formula, space group, method, G [GPa], tensile modulus [GPa]
HfBeSi, P63/mmc, r2SCAN, 127, 298